SiOCN (amorphous, 11 at% H, model formula Si40O40N18C10H14), reaction Si-O + HCl → Si-Cl + H-O of one molecule with one Si-O bond, for one representative 1.62 Å Si–O bond, attacked Si coordinated by 3 O and 1 N, leaving O by 2 Si, Si–O–Si angle 120°
functional: PBE0-D3(BJ) on r2SCAN+rVV10 geometries
remark: not checked against measurements; the glass is a bond-switching model
relative energy ΔE of the reactant complex (free gas + empty glass = 0): -0.22 eV

In2O3 in non-crystalline form, reaction In-O + NH3 → In-NH2 + H-O of one molecule with one In-O bond, one 2.1 Å bond, chosen for its low-lying saddle point, between the attacked In (bonded to 5 O) and the leaving O (bonded to 4 In, at 109°, 122° and 123° to the bond)
functional: rev-vdW-DF2 on r2SCAN+rVV10 geometries
remark: not checked against measurements; a learned potential made the glass; other bonds change too; the search is unsure in glasses with a metal; includes a lasting rearrangement of the glass
relative energy ΔE of the reactant complex (free gas + empty glass = 0): 1.01 eV

GeSe2 in non-crystalline form, reaction Se-Se + HBr → Se-Br + H-Se of one molecule with one Se-Se bond, at a representative 2.34 Å bond whose attacked Se binds 1 Se and 1 Ge and whose leaving Se binds 1 Se and 1 Ge at 102° to the bond
functional: r2SCAN on r2SCAN+rVV10 geometries
remark: not checked against measurements; a learned potential made the glass
relative energy ΔE of the reactant complex (free gas + empty glass = 0): -0.17 eV

methyl-terminated OSG (SiCOH) with Me/Si ≈ 0.33 (Si30C10O55H30 cell), reaction Si-CH3 + CH3OH → Si-OCH3 + CH4 of one molecule with one Si-CH3 bond, one site picked for a low-lying TS, d(Si–C) = 1.84 Å, attacked Si bound to 3 O + 1 C, leaving C to 3 H + 1 Si, ∠Si–C–X = 110°, 111°, 112°
functional: PBE0-D3(BJ) on r2SCAN+rVV10 geometries
remark: not checked against measurements; the glass is a bond-switching model
relative energy ΔE of the reactant complex (free gas + empty glass = 0): -0.50 eV

Na2Si2O5 in non-crystalline form, reaction Na-O + NH3 → Na-NH2 + H-O of one molecule with one Na-O bond, at a representative 2.33 Å Na–O bond, with the attacked Na coordinated by 5 O, and the leaving O by 1 Si and 3 Na at 94°, 101° and 113° to that bond
functional: rev-vdW-DF2 on r2SCAN+rVV10 geometries
remark: not checked against measurements; a learned potential made the glass; other bonds change too; the search is unsure in glasses with a metal
relative energy ΔE of the reactant complex (free gas + empty glass = 0): -0.09 eV

amorphous Si52N56H16 (a model of Si-rich SiN:H at 13 at.% H concentration), reaction Si-Si + HCl → Si-Cl + H-Si of one molecule with one Si-Si bond, one representative reaction site, Si(a)–Si(b) = 2.41 Å, attacked Si(a) bonded to 1 H, 2 N, 1 Si, leaving Si(b) bonded to 3 N, 1 Si, ∠Si(a)–Si(b)–X = 107°, 110°, 111°
functional: r2SCAN+rVV10
remark: not checked against measurements; the glass is a bond-switching model
relative energy ΔE of the reactant complex (free gas + empty glass = 0): 1.55 eV

methylated silica glass (SiCOH) with equal numbers of methyl groups and Si atoms (simulation cell Si22C22O33H66), reaction Si-CH3 + H2S → Si-SH + CH4 of one molecule with one Si-CH3 bond, a single 1.85 Å bond, picked for its low product energy, between the attacked Si (bound to 2 O, 2 C) and the leaving C (bound to 3 H, 1 Si, angles to the bond 111°, 111°, 112°)
functional: r2SCAN+rVV10
remark: not checked against measurements; the glass is a bond-switching model
relative energy ΔE of the reactant complex (free gas + empty glass = 0): -0.25 eV

BPSG with an atomic ratio B:P:Si = 3:2:14 (modeled as Si28B6P4O75), reaction Si-O + HBr → Si-Br + H-O of one molecule with one Si-O bond, one 1.6 Å bond screened for low product energy, nearest neighbours 4 O for the attacked Si and 1 B plus 1 Si for the leaving O, whose bond angle is 140°
functional: PBE0-D3(BJ) on r2SCAN+rVV10 geometries
remark: not checked against measurements; the glass is a bond-switching model
relative energy ΔE of the reactant complex (free gas + empty glass = 0): -0.30 eV

x = 1.75 composition of a-SiOₓ modeled by Si40O70, reaction Si-Si + HCl → Si-Cl + H-Si of one molecule with one Si-Si bond, attack on Si bonded to 3 O and 1 Si at one representative 2.38 Å bond, displacing Si bonded to 3 O and 1 Si at 107°, 108° and 118° to the breaking bond
functional: rev-vdW-DF2 on r2SCAN+rVV10 geometries
remark: not checked against measurements; the glass is a bond-switching model
relative energy ΔE of the reactant complex (free gas + empty glass = 0): 0.00 eV

Hf2Si2O5N2 in non-crystalline form, reaction Hf-N + H2 → Hf-H + H-N of one molecule with one Hf-N bond, r(Hf–N) = 2.05 Å, one bond chosen for a low product energy, attacked HfN_3O_3, leaving NSi_1Hf_2, angles to the bond 116° and 130°
functional: r2SCAN+rVV10
remark: not checked against measurements; a learned potential made the glass; the search is unsure in glasses with a metal
relative energy ΔE of the reactant complex (free gas + empty glass = 0): 0.36 eV

hydrogenated amorphous Si network (H12Si108) in which 10% of the atoms are H, reaction Si-Si + HCl → Si-Cl + H-Si of one molecule with one Si-Si bond, one typical site, d(Si–Si) = 2.41 Å, attacked Si bound to 4 Si, leaving Si to 4 Si, ∠(attacked–leaving–neighbor) = 90°, 107°, 118°
functional: r2SCAN+rVV10
remark: not checked against measurements; a learned potential made the glass; some cells of the glass have a lower form
relative energy ΔE of the reactant complex (free gas + empty glass = 0): 0.33 eV

amorphous ZrSiO4, reaction Si-O + H2 → Si-H + H-O of one molecule with one Si-O bond, at one 1.59 Å bond picked for a low transition state, with the attacked Si bonded to 4 O, and the leaving O to 1 Si and 1 Zr at an angle of 126° to the bond
functional: rev-vdW-DF2 on r2SCAN+rVV10 geometries
remark: not checked against measurements; a learned potential made the glass; the search is unsure in glasses with a metal
relative energy ΔE of the reactant complex (free gas + empty glass = 0): 0.18 eV

As2Se3 in non-crystalline form, reaction Se-Se + HCl → Se-Cl + H-Se of one molecule with one Se-Se bond, at one 2.35 Å bond picked for a low transition state and for a low product, with the attacked Se bonded to 1 Se and 1 As, and the leaving Se to 1 Se and 1 As at an angle of 92° to the bond
functional: r2SCAN+rVV10
remark: not checked against measurements; a learned potential made the glass
relative energy ΔE of the reactant complex (free gas + empty glass = 0): 0.12 eV

amorphous GeS2, reaction Ge-S + NH3 → Ge-NH2 + H-S of one molecule with one Ge-S bond, at one 2.14 Å bond picked for a low transition state, with the attacked Ge bonded to 3 S, and the leaving S to 2 Ge at an angle of 100° to the bond
functional: rev-vdW-DF2 on r2SCAN+rVV10 geometries
remark: not checked against measurements; a learned potential made the glass
relative energy ΔE of the reactant complex (free gas + empty glass = 0): -1.73 eV

hydrogenated amorphous silicon carbide (a-SiC:H, 42 at.% H, Si40C44H60 cell), reaction Si-C + HBr → Si-Br + H-C of one molecule with one Si-C bond, at one 1.88 Å bond picked as typical, with the attacked Si bonded to 3 C and 1 Si, and the leaving C to 2 H and 2 Si at angles of 101°, 113° and 116° to the bond
functional: r2SCAN on r2SCAN+rVV10 geometries
remark: not checked against measurements; the glass is a bond-switching model
relative energy ΔE of the reactant complex (free gas + empty glass = 0): 2.02 eV

amorphous TiO2, reaction Ti-O + CH3OH → Ti-OCH3 + H-O of one molecule with one Ti-O bond, at one 1.96 Å bond picked as typical, with the attacked Ti bonded to 6 O, and the leaving O to 3 Ti at angles of 99° and 102° to the bond
functional: r2SCAN+rVV10
remark: not checked against measurements; a learned potential made the glass; other bonds change too; the search is unsure in glasses with a metal
relative energy ΔE of the reactant complex (free gas + empty glass = 0): 0.00 eV

x = 1.5 composition of a-SiOₓ modeled by Si44O66, reaction Si-O + NH3 → Si-NH2 + H-O of one molecule with one Si-O bond, for one 1.63 Å bond between the attacked Si (bound to 3 O, 1 Si) and the leaving O (bound to 2 Si, bond angle 157°), selected for a low-energy transition state
functional: rev-vdW-DF2 on r2SCAN+rVV10 geometries
remark: not checked against measurements; the glass is a bond-switching model
relative energy ΔE of the reactant complex (free gas + empty glass = 0): -0.28 eV

amorphous Si36F8O68 representing fluorosilicate glass (SiOF) with 7 at.% F, reaction Si-O + HBr → Si-Br + H-O of one molecule with one Si-O bond, single bond of length 1.62 Å chosen for a low saddle-point energy, nearest neighbours 1 F and 3 O for the attacked Si and 2 Si for the leaving O, angle at the latter 133°
functional: rev-vdW-DF2 on r2SCAN+rVV10 geometries
remark: not checked against measurements; the glass is a bond-switching model
relative energy ΔE of the reactant complex (free gas + empty glass = 0): -0.34 eV

GeSe in non-crystalline form, reaction Ge-Ge + HF → Ge-F + H-Ge of one molecule with one Ge-Ge bond, d(Ge–Ge) = 2.62 Å, site selected for a low-lying TS, attacked Ge (2 Se + 2 Ge), leaving Ge (1 Se + 2 Ge, at 81° and 101° to the bond)
functional: PBE0-D3(BJ) on r2SCAN+rVV10 geometries
remark: not checked against measurements; a learned potential made the glass
relative energy ΔE of the reactant complex (free gas + empty glass = 0): 0.35 eV

MgSiO3 in non-crystalline form, reaction Mg-O + NH3 → Mg-NH2 + H-O of one molecule with one Mg-O bond, at one 1.97 Å bond chosen for a low-lying TS, where the attacked Mg has 4 O neighbors and the leaving O has 1 Si and 2 Mg, at 91° and 141° to the bond
functional: PBE0-D3(BJ) on r2SCAN+rVV10 geometries
remark: not checked against measurements; a learned potential made the glass; other bonds change too; the search is unsure in glasses with a metal
relative energy ΔE of the reactant complex (free gas + empty glass = 0): -1.05 eV

ZnSnO3 in non-crystalline form, reaction Sn-O + H2 → Sn-H + H-O of one molecule with one Sn-O bond, at one 1.96 Å bond chosen for a low-lying TS, where the attacked Sn has 5 O neighbors and the leaving O has 2 Zn and 1 Sn, at 104° and 124° to the bond
functional: r2SCAN on r2SCAN+rVV10 geometries
remark: not checked against measurements; a learned potential made the glass; the search is unsure in glasses with a metal; the energy may include a settling of the glass
relative energy ΔE of the reactant complex (free gas + empty glass = 0): 0.80 eV

Zr2Al2O7 in non-crystalline form, reaction Zr-O + NH3 → Zr-NH2 + H-O of one molecule with one Zr-O bond, one typical site with d(Zr–O) = 2.17 Å, CN(attacked Zr) = 8 O, CN(leaving O) = 1 Al + 2 Zr, angles at O = 97° and 112° to this bond
functional: r2SCAN+rVV10
remark: not checked against measurements; a learned potential made the glass; other bonds change too; the search is unsure in glasses with a metal
relative energy ΔE of the reactant complex (free gas + empty glass = 0): 1.19 eV